Computed values

crystal & system & functional & remark & result \\
\hline
hydroxylated hexagonal La2O3(0001), with 10.0 OH per nm² & reaction O-H* + HfCl4 → O-HfCl3* + HCl at a full inhibitor layer of butanethiol (bound by BuSH + OH* → C4H9S* + H2O; 5.8 per nm²), 1.20 nm² cell & HSE06-D3(BJ)//r2SCAN+rVV10 & not checked against measurements; other bonds change too; the slab has a lower form; the surface has many forms, and lower ones may exist & reaction energy from the separated reactants to the separated products 0.80 eV \\
bare Ru(0001) & (1-ethyl-1,4-cyclohexadiene)(ethylbenzene)ruthenium adsorbed on a full inhibitor layer of (dimethylamino)trimethylsilane (bound by SiMe3(NMe2) → SiC5H14N* + ½ H2; 1.9 per nm²), 1.57 nm² cell & transition-state theory on r2SCAN+rVV10 & not checked against measurements; with estimated vibrations & Arrhenius E$_{des}$ for intact molecular desorption at 250 °C 0.66 eV; log10 of the attempt frequency for molecular desorption in s⁻¹ at 250 °C 19.1; decadic logarithm of the molecular desorption rate constant in s⁻¹ at 150 °C 11.1; decadic logarithm of the molecular desorption rate constant in s⁻¹ at 250 °C 12.7 \\
amorphous HfO$_{2}$ with no terminating surface groups & reaction [C6H5N]H* + HfCl4 → [C6H5N]HfCl3* + HCl at a full inhibitor layer of aniline (bound by aniline → C6H6N* + H*; 1.7 per nm²), less one molecule per cell,, simulation cell cross-section 1.19 nm² & optB88-vdW//r2SCAN+rVV10 & not checked against measurements; one patch of a glass that a learned potential made; the reference layer relaxed to a lower form & reaction energy from the separated reactants to the separated products -1.11 eV \\
disordered RuO2 layer on Ru(0001), with 3.8 OH per nm² (a model of ruthenium's native oxide) & reaction O-[C4H12NSi]* + Hf(NMe2)4 → O-Hf(NMe2)3* + [C4H12NSi]NMe2 (Hf(NMe2)4 = tetrakis(dimethylamido)hafnium) at a full inhibitor layer of bis(dimethylamino)dimethylsilane (bound by SiMe2(NMe2)2 + H* → SiC4H12N* + C2H7N; 1.9 per nm²), 1.57 nm² cell & optB88-vdW//r2SCAN+rVV10 & not checked against measurements; its electronic state is in doubt; one patch of a glass that a learned potential made & reaction energy to the adsorbed products, relative to the separated reactants -0.54 eV; reaction energy from the separated reactants to the separated products -1.32 eV \\
clean W(110) & reaction C6H9* + H2O → BuCCH + OH* at a full inhibitor layer of 1-hexyne (bound by BuCCH → C6H9* + ½ H2; 5.4 per nm²), 1.48 nm² periodic slab, gas held at 10 Pa & transition-state theory on r2SCAN+rVV10 & this method missed its lab check on layers' densities and losses; with estimated vibrations & base-10 logarithm of the Arrhenius A factor for reaction from the adsorbed precursor state in s⁻¹ at 250 °C 10.9; common logarithm of the forward reaction rate coefficient (per second, from the adsorbed state) at 250 °C 8.2 \\
bare cubic TaN(100), distorted & reaction BuSH → SBu* + H* (by S-H scission, on the surface's metal atoms; BuSH = butanethiol), 1.54 nm² cell & rev-vdW-DF2//r2SCAN+rVV10 & not checked against measurements; a structure isn't fully relaxed; its electronic state is in doubt; the ideal slab's distortion is peculiar to this cell & reaction energy from the separated reactants to the adsorbed products, with the surface annealed -2.44 eV \\
amorphous TiO2 with 4.1 OH per nm², carrying the product of O-H* + Ru(chd)(CO)3 → O-Ru(CO)3(chd·H)* & reaction Ru(CO)3(chd·H)* + H2 → RuH(CO)3(chd·H)* + H* (with that H on an atom that held the fragment), simulation cell cross-section 1.46 nm² & rev-vdW-DF2//r2SCAN+rVV10 & not checked against measurements; one patch of a glass that a learned potential made & reaction energy to the adsorbed products, relative to the separated reactants 0.23 eV \\
clean Pt(111) & reaction [C4H10O3P]* + Ru(tmm)(CO)3 → [C4H10O3P]Ru(tmm)(CO)2* + CO (Ru(tmm)(CO)3 = tricarbonyl(trimethylenemethane)ruthenium) at a full inhibitor layer of butylphosphonic acid (bound by BuPO3H2 → PC4H10O3* + ½ H2; 4.8 per nm²), less one molecule per cell,, simulation cell cross-section 1.67 nm² & r2SCAN+rVV10 & not checked against measurements; from a constrained structure, not a true saddle; the reference layer relaxed to a lower form & E$_{TS}$ relative to the separated reactants 1.21 eV; E$_{a}$ from the adsorbed state 1.98 eV \\
wurtzite-type CoO(0001) surface with a bridging OH coverage of 5.7 nm⁻² (model of the native oxide of Co) & reaction O-[C3H9Si]* + Ru(EtCp)2 → O-Ru(EtCp)* + [C3H9Si]EtCp (Ru(EtCp)2 = bis(ethylcyclopentadienyl)ruthenium) at a full inhibitor layer of (dimethylamino)trimethylsilane (bound by SiMe3(NMe2) + H* → SiC3H9* + C2H7N; 2.8 per nm²), less one molecule per cell,, simulation cell cross-section 1.40 nm² & optB88-vdW//r2SCAN+rVV10 & not checked against measurements; a higher saddle may lie on the way; from a constrained structure, not a true saddle; this method nearly closes the oxide's gap & E$_{TS}$ relative to the separated reactants 2.68 eV; E$_{a}$ from the adsorbed state 3.87 eV \\
a-Al$_{2}$O$_{3}$ with an OH site density of 7.2 sites/nm² & reaction O-H* + InMe3 → O-InMe2* + CH4 (InMe3 = trimethylindium) at a full inhibitor layer of aniline (bound by aniline + OH* → C6H6N* + H2O; 4.5 per nm²), less one molecule per cell,, 1.11 nm² periodic slab, gas held at 10 Pa & transition-state theory on HSE06-D3(BJ)//r2SCAN+rVV10 & not checked against measurements; one patch of a glass that a learned potential made; the slab has a lower form; with estimated vibrations & Arrhenius activation energy referenced to the adsorbed state at 250 °C 1.36 eV; common logarithm of the forward reaction rate coefficient (per second, from the adsorbed state) at 250 °C 0.1; log10(k_−1/s⁻¹) for the reverse step at 250 °C -3.7; log10 γ (γ = reaction probability per collision) at 250 °C -9.8 \\
clean Cu(111) & (tert-butylimido)tris(dimethylamido)tantalum adsorbed, simulation cell cross-section 1.48 nm² & r2SCAN+rVV10 & - & dipole moment change per cell upon adsorption (positive end outward = positive) 0.99 e Å; ΔΦ$_{ads}$ -1.21 eV; adsorption-energy ZPE correction 0.07 eV; entropy of adsorption in the harmonic approximation at 250 °C and 1 bar -285 J/(mol K) \\
TiN (100), bare & reaction [C8H17S]* + Ru(EtCp)2 → EtCp* + [C8H17S]Ru(EtCp) (Ru(EtCp)2 = bis(ethylcyclopentadienyl)ruthenium) at a full inhibitor layer of 1-octanethiol (bound by OctSH → C8H17S* + ½ H2; 5.6 per nm²), 1.78 nm² periodic slab, gas held at 10 Pa & transition-state theory on optB88-vdW//r2SCAN+rVV10 & not checked against measurements; from a constrained structure, not a true saddle; its electronic state is in doubt; with estimated vibrations & common logarithm of the forward reaction rate coefficient (per second, from the adsorbed state) at 250 °C -114.5 \\
β-Si3N4(0001) with 6.0 OH and 6.0 NH per nm², carrying the product of O-H* + Ru(acac)2(CO)2 → O-Ru(acac)(CO)2* + Hacac & H2 adsorbed, simulation cell cross-section 1.50 nm² & transition-state theory on ωB97M-V//r2SCAN+rVV10 & not checked against measurements; the precursor's own reaction is doubtful; the slab has a lower form & Arrhenius E$_{des}$ for intact molecular desorption at 250 °C 0.28 eV; decadic logarithm of the molecular desorption rate constant in s⁻¹ at 150 °C 12.1; decadic logarithm of the molecular desorption rate constant in s⁻¹ at 250 °C 12.8 \\
Si(100)-(2×1) with Cl-Si-Si-Cl surface dimers (one Cl per dimer atom) & reaction MoCl5 → MoCl4* + Cl* (opening one of the surface's Si-Si bonds), simulation cell cross-section 1.18 nm² & HSE06-D3(BJ)//r2SCAN+rVV10 & not checked against measurements; the path runs on past a lower product & reaction energy to the adsorbed products, relative to the separated reactants 0.46 eV \\
amorphous SiO2 with 4.1 OH per nm² & Co(CO)3(NO) adsorbed, 1.45 nm² cell & transition-state theory on ωB97M-V//r2SCAN+rVV10 & not checked against measurements; its electronic state is in doubt; one patch of a glass that a learned potential made; the slab has a lower form & Arrhenius E$_{des}$ for intact molecular desorption at 250 °C 0.58 eV; decadic logarithm of the molecular desorption rate constant in s⁻¹ at 150 °C 10.6; decadic logarithm of the molecular desorption rate constant in s⁻¹ at 250 °C 12.0; decadic logarithm of the molecular desorption rate constant in s⁻¹ at 350 °C 12.9 \\
clean Mo(110) & reaction Si(OH)(OtBu)3 → Si(OtBu)3* + OH* (Si(OH)(OtBu)3 = tris(tert-butoxy)(hydroxy)silane) at a full inhibitor layer of butanethiol (bound by BuSH → C4H9S* + ½ H2; 5.9 per nm²), simulation cell cross-section 1.54 nm² & optB88-vdW//r2SCAN+rVV10 & not checked against measurements; a structure isn't fully relaxed; a surface atom is drawn up, over an unknown barrier; from a constrained structure, not a true saddle & E$_{TS}$ relative to the separated reactants 8.35 eV; E$_{a}$ from the adsorbed state 9.24 eV; ΔE$_{TS}$, inhibited minus uninhibited surface, each at its best site 10.06 eV \\
Cu2O(100) with 5.6 bridging OH per nm² (a model of copper's native oxide), carrying the product of O-H* + RuCpEt(CO)2 → O-RuEt(CO)2* + CpH & reaction RuEt(CO)2* + H2 → RuH(CO)2* + C2H6, simulation cell cross-section 1.43 nm² & optB88-vdW//r2SCAN+rVV10 & not checked against measurements; its electronic state is in doubt; the path was followed in a higher electronic state; the precursor's own reaction is doubtful & reaction energy to the adsorbed products, relative to the separated reactants 0.29 eV; energy required to desorb the gaseous product 0.37 eV \\
amorphous WO$_{3}$ surface bearing 4.1 OH groups per square nanometer, a model of the native oxide on W metal & reaction C2H3O2* + H2 → AcOH + H* at a full inhibitor layer of acetic acid (bound by AcOH + OH* → C2H3O2* + H2O; 3.4 per nm²), simulation cell cross-section 1.46 nm² & optB88-vdW//r2SCAN+rVV10 & r2SCAN+rVV10 missed its lab check on layers' densities and losses; from a constrained structure, not a true saddle; one patch of a glass that a learned potential made; the reference surface relaxed to a lower form & E$_{a}$ from the adsorbed state 1.19 eV; E$_{TS}$ relative to the separated reactants 1.03 eV \\
clean Rh(111) & inhibitor layer of aniline (bound by aniline → C6H6N* + ½ H2), simulation cell cross-section 0.99 nm² & rev-vdW-DF2//r2SCAN+rVV10 & r2SCAN+rVV10 missed its lab check on layers' densities and losses; its electronic state is in doubt & maximum coverage before sites run out or added molecules gain over 2.0 eV less than the first 3.0 molecules per nm² \\
Si$_{0.5}$Ge$_{0.5}$(100) with Si-OH and Ge-H on every dimer, zigzagging between the two sides of the row & RuO4 adsorbed, simulation cell cross-section 1.22 nm² & optB88-vdW//r2SCAN+rVV10 & not checked against measurements; a lower, reacted state exists; an electron probably moves on adsorption; one random arrangement of the alloy & adsorption energy of the intact molecule, negative when bound -0.91 eV \\
bare TiSi$_{2}$(001) in the C54 phase & reaction C4H9S* + H2O → BuSH + OH* at a full inhibitor layer of butanethiol (bound by BuSH → C4H9S* + H*; 5.1 per nm²), simulation cell cross-section 1.57 nm² & RPBE//r2SCAN+rVV10 & r2SCAN+rVV10 missed its lab check on layers' densities and losses; the slab has a lower form & reaction energy to the adsorbed products, relative to the separated reactants 0.48 eV; reaction energy from the separated reactants to the separated products -0.56 eV; overall energy change from isolated reactants to isolated products (with annealing of the surface) -0.50 eV; energy required to desorb the gaseous product -1.04 eV \\